We ran r²SCAN0 on Co2NiCl5Br [Cm] (remark: doubtful: it includes the strain energy of another functional's geometry) and found that its energy relative to the composition-weighted average of Ni3Cl5Br and Co3Cl5Br in their Cm forms is 5.173 meV/atom.